When V_{Hg}⁰ in ordered Cd0.5Hg0.5Se in I-42d (32-atom cell, from the pure elements) is calculated with vdW-DF (remark: doubtful: it includes the strain energy of another functional's geometry), the E_f is 1.5 eV.
We ran HSE06 on neutral interstitial vanadium in PbVAsO6 in P312 (27-atom cell, from the pure elements) (remark: doubtful: it includes the strain energy of another functional's geometry) and found that its E_f is -5.3 eV.
We ran r²SCAN on V_{Ti}⁰ (site 1 of 2) in hafnium titanium tantalum nitride Hf3Ti4TaN8 in R-3m (32-atom cell, from the pure elements) and found that its E_f is 1.9 eV.
We ran rSCAN on Li_{i}⁰ in magnesium vanadium oxide Mg3VO4 in P2/c (32-atom cell, from the pure elements) (remark: doubtful: it includes the strain energy of another functional's geometry) and found that its E_f is 5.7 eV.
We ran PBEsol on v_{Ca}⁰ (site 1 of 3) in calcium vanadium oxide Ca5VO6 in C2/m (36-atom cell, from the pure elements) (remark: not the ground state) and found that its E_f is 2.3 eV.
When V_{Se}⁰ (site 4 of 4) in sodium chromium selenide NaCr5Se8 in C2/m (28-atom cell, from the pure elements) is calculated with r²SCAN, the E_f is 2.2 eV.
When Cu_{Mg}⁰ (next to 5 Cu and 3 Ir) in Mg-Ir-Cu compound Mg3IrCu2 in P-3m1 (48-atom cell, from the pure elements) is calculated with mBEEF (remark: doubtful: it includes the strain energy of another functional's geometry), the E_f is 0.9 eV.
When V_{Ba}⁰ (9-fold site) in barium titanium oxide Ba3Ti4O9 in R-3m (32-atom cell, from the pure elements) is calculated with r2SCAN-L (remark: doubtful: it includes the strain energy of another functional's geometry), the E_f is 1.4 eV.
When V_{Zn}⁰ (site 5 of 6) in cadmium zinc telluride CdZn6Te7 in R3m (42-atom cell, from the pure elements) is calculated with PET-OMAD-S (machine-learned potential), the E_f is 2.1 eV.
When V_{O}⁰ (site 2 of 4) in Na2MnSiO4 in Pc (32-atom cell, from the pure elements) is calculated with r²SCAN, the E_f is 5.7 eV.
We ran HSE06 on Sb_{As}⁰ in LaYAsSb in R3m (28-atom cell, from the pure elements) (remark: doubtful: it includes the strain energy of another functional's geometry) and found that its E_f is 0.7 eV.
We ran HSE06 on a neutral O interstitial in Ge8S3Se5 in P1 (32-atom cell, from the pure elements) (remark: doubtful: it includes the strain energy of another functional's geometry) and found that its E_f is -0.4 eV.
When V_{Pb}⁰ in Pb2Ti4O9F2 in C2/m (34-atom cell, from the pure elements) is calculated with SCAN+rVV10 (remark: doubtful: it includes the strain energy of another functional's geometry), the E_f is 5.4 eV.
When He_{i}⁰ in LaAgOSe in P4/nmm (32-atom cell, from the pure elements) is calculated with r2SCAN-L (remark: doubtful: it includes the strain energy of another functional's geometry), the E_f is 0.9 eV.
When V_{S}⁰ (site 1 of 2) in Pb4S2SeTe in Pm (32-atom cell, from the pure elements) is calculated with rVV10, the E_f is 2.6 eV.
We ran HSE06 on V_{Fe}⁰ in iron nickel tin oxide FeNiSnO4 in Imma (28-atom cell, from the pure elements) (remark: doubtful: it includes the strain energy of another functional's geometry) and found that its E_f is 3.3 eV.